At the DFT (LDA) level, rocksalt SiC shows a density of electronic states g(E) within roughly 0.2 eV on either side of the Fermi level of 0.130 states/eV per atom and a ΔE relative to R3m of 674.9 meV atom⁻¹.